DFT results

* gas-phase dissociative ionization e⁻ + BF3(py) → BF2(py)⁺ + F + 2 e⁻, py: pyridine: ωB97M-V//ωB97X-D3(BJ) (remark: not checked against measurements) 0 K thermochemical limit for the reaction 11.71 eV
* the gas-phase dissociative electron attachment e⁻ + GaMe2(OSiH3) → GaMe2 + SiH3O⁻: r2SCAN-D4//ωB97X-D3(BJ) (remark: not checked against measurements) 0 K thermochemical limit for the reaction 1.63 eV
* process e⁻ + Bi(NH2)2 → Bi(NH2)⁻ + NH2 (DEA, gas phase): B2GP-PLYP-D3(BJ)//ωB97X-D3(BJ) (remark: not checked against measurements) 0 K thermochemical limit for the reaction 1.01 eV
* Ge–N bond scission on electron attachment to gas-phase GeN giving Ge⁻ and neutral N, parent molecule: germanium mononitride: PBE0-D3(BJ)//ωB97X-D3(BJ) (remark: not checked against measurements) 0 K thermochemical limit for the reaction 2.12 eV
* gas-phase electron-impact dissociative ionization SiCl2(PH3) + e⁻ → PH3⁺ + SiCl2 + 2e⁻: CCSD(T)//ωB97X-D3(BJ) (remark: not checked against measurements) 0 K thermochemical limit for the reaction 10.07 eV
* gas-phase dipolar dissociation e⁻ + PCl → P⁺ + Cl⁻ + e⁻: r2SCAN-D4//ωB97X-D3(BJ) (remark: not checked against measurements) 0 K thermochemical limit for the reaction 10.55 eV
* F⁻ production by DEA to gas-phase GaF2Br with GaFBr as the neutral fragment: ωB97M-V//ωB97X-D3(BJ) (remark: not checked against measurements) 0 K thermochemical limit for the reaction 1.74 eV
* gas-phase dissociative electron attachment e⁻ + LaMe3 → LaMe2⁻ + CH3: ωB97M-V//ωB97X-D3(BJ) (remark: not checked against measurements) 0 K thermochemical limit for the reaction 2.01 eV
* gas-phase dissociative electron attachment e⁻ + ReO2Me → ReO2⁻ + CH3: ωB97M-V//ωB97X-D3(BJ) (remark: not checked against measurements) 0 K thermochemical limit for the reaction 0.86 eV
* ion-pair process e⁻ + Ge(SiH3)4 → [Ge(SiH3)3]⁻ + [SiH3]⁺ + e⁻ (gas phase): ωB97M-V//ωB97X-D3(BJ) (remark: not checked against measurements) 0 K thermochemical limit for the reaction 8.40 eV
* process e⁻ + HfF4(CO) → HfF4⁻ + CO (DEA, gas phase): r2SCAN-D4//ωB97X-D3(BJ) (remark: not checked against measurements) 0 K thermochemical limit for the reaction -0.11 eV
* dissociative electron ionisation of an isolated ZnCl2(NH3) molecule into ZnCl2⁺, neutral NH3 and 2 outgoing electrons: B2GP-PLYP-D3(BJ)//ωB97X-D3(BJ) (remark: not checked against measurements) 0 K thermochemical limit for the reaction 12.55 eV
* gas-phase ion-pair formation e⁻ + Ga(SMe)3 → Ga(SMe)2⁺ + SMe⁻ + e⁻: ωB97M-V//ωB97X-D3(BJ) (remark: not checked against measurements) 0 K thermochemical limit for the reaction 8.24 eV
* gas-phase ion-pair formation e⁻ + BF3(NCMe) → BF2(NCMe)⁺ + F⁻ + e⁻, NCMe: acetonitrile: r2SCAN-D4//ωB97X-D3(BJ) (remark: not checked against measurements) 0 K thermochemical limit for the reaction 8.93 eV
* Cl⁻ production by DEA to gas-phase RuCl3(NH2) with RuCl2(NH2) as the neutral fragment: ωB97M-V//ωB97X-D3(BJ) (remark: not checked against measurements) 0 K thermochemical limit for the reaction -1.01 eV
* gas-phase dissociative electron attachment e⁻ + GaH2Et → GaHEt + H⁻: r2SCAN-D4//ωB97X-D3(BJ) (remark: not checked against measurements) 0 K thermochemical limit for the reaction 2.62 eV
* gas-phase ion-pair formation e⁻ + IrCp(CO)(CNMe) → IrCp(CNMe)⁻ + CO⁺ + e⁻, CNMe: methyl isocyanide: ωB97M-V//ωB97X-D3(BJ) (remark: not checked against measurements) 0 K thermochemical limit for the reaction 15.75 eV
* gas-phase dissociative electron attachment e⁻ + GaMeCl → GaMe + Cl⁻: ωB97M-V//ωB97X-D3(BJ) (remark: not checked against measurements) 0 K thermochemical limit for the reaction -0.70 eV
* gas-phase dissociative electron attachment e⁻ + BMe2Et → BMe2 + C2H5⁻: B2GP-PLYP-D3(BJ)//ωB97X-D3(BJ) (remark: not checked against measurements) 0 K thermochemical limit for the reaction 4.50 eV
* gas-phase dissociative electron attachment e⁻ + As(NMe2) → As + NMe2⁻: PBE0-D3(BJ)//ωB97X-D3(BJ) (remark: not checked against measurements; a ground state's spin is unsure) 0 K thermochemical limit for the reaction 1.80 eV
* the gas-phase dissociative electron attachment e⁻ + Zr(SiH3)Cl3 → ZrCl3 + SiH3⁻: PBE0-D3(BJ)//ωB97X-D3(BJ) (remark: not checked against measurements) 0 K thermochemical limit for the reaction 1.00 eV
* gas-phase dissociative electron attachment e⁻ + FeCpCl(CO)2 → FeCp(CO)2 + Cl⁻: B2GP-PLYP-D3(BJ)//ωB97X-D3(BJ) (remark: not checked against measurements; spin-contaminated) 0 K thermochemical limit for the reaction -0.73 eV
* gas-phase dissociative ionization e⁻ + YEtCl2 → YCl2 + C2H5⁺ + 2 e⁻: r2SCAN-D4//ωB97X-D3(BJ) (remark: not checked against measurements) 0 K thermochemical limit for the reaction 10.92 eV
* dissociative electron attachment to gas-phase GeClI3 yielding GeI3⁻ + Cl: B2GP-PLYP-D3(BJ)//ωB97X-D3(BJ) (remark: not checked against measurements) 0 K thermochemical limit for the reaction -0.22 eV
* F⁺ fragment ion production via e⁻ + IrF3 → IrF2 + F⁺ + 2e⁻ in the gas phase: ωB97M-V//ωB97X-D3(BJ) (remark: not checked against measurements) 0 K thermochemical limit for the reaction 20.42 eV
* Cl⁺ fragment ion production via e⁻ + SCl2 → SCl + Cl⁺ + 2e⁻ in the gas phase: CCSD(T)//ωB97X-D3(BJ) (remark: not checked against measurements) 0 K thermochemical limit for the reaction 15.42 eV
* gas-phase ion-pair formation e⁻ + cyclopentanone → C5H7O⁺ (SMILES O=C1[CH]CCC1) (rearranged) + H⁻ + e⁻: PBE0-D3(BJ)//ωB97X-D3(BJ) (remark: not checked against measurements) 0 K thermochemical limit for the reaction 10.87 eV
* gas-phase dissociative ionization e⁻ + Si(NMe2)3(OH) → Si(NMe2)3⁺ + OH + 2 e⁻: PBE0-D3(BJ)//ωB97X-D3(BJ) (remark: not checked against measurements) 0 K thermochemical limit for the reaction 10.46 eV
* O-atom loss on electron ionization of gaseous Ir(O)H (products: IrH⁺ + O + 2 e⁻): PBE0-D3(BJ)//ωB97X-D3(BJ) (remark: not checked against measurements) 0 K thermochemical limit for the reaction 13.42 eV
* gas-phase dissociative ionization e⁻ + CHCl=CHCl → CHClCH + Cl⁺ + 2 e⁻, parent molecule: (Z)-1,2-dichloroethylene: r2SCAN-D4//ωB97X-D3(BJ) 0 K thermochemical limit for the reaction 16.93 eV
* the gas-phase dissociative electron attachment e⁻ + SiMe(OSiH3) → SiMe⁻ + SiH3O: ωB97M-V//ωB97X-D3(BJ) (remark: not checked against measurements) 0 K thermochemical limit for the reaction 4.72 eV
* gas-phase ion-pair formation e⁻ + guan → (CH3)2NC(N)NCH(CH3)2⁺ (rearranged) + iPr⁻ + e⁻, parent molecule: the neutral radical of the N,N'-diisopropyl-2-dimethylamidoguanidinato ligand: r2SCAN-D4//ωB97X-D3(BJ) (remark: not checked against measurements) 0 K thermochemical limit for the reaction 8.09 eV